- substitutional chlorine impurity (Cl_O) in low-density (5.24 g cm⁻³) amorphous InGaZnO4, averaged over sites: HISS (remark: a learned potential made the glass; not checked against measurements; some of its traps are shallow in r2SCAN, and may ionise in a larger cell) Ec − ε(1-/1+) -0.24 eV